{"compound": "monoclinic GeSiS2Se2", "space_group": "C2", "system": "ordering with C2 symmetry, 50% of pairs unlike", "method": "DFT-PBE", "remark": "doubtful: it includes the strain energy of another functional's geometry", "ΔE relative to the C2 ordered structure (67% unlike pairs) [meV/atom]": 1.378}